First-principles data

[PET-OMat-S (machine-learned potential)] La2NiLiSi4 (Amm2): lowest zone-centre optic mode frequency (negative when imaginary) = -81.67 cm^-1
[HSE06 hybrid DFT] Pt4Cd3Al (I4/mmm): lowest zone-centre optic mode frequency (negative when imaginary) = 65.60 cm^-1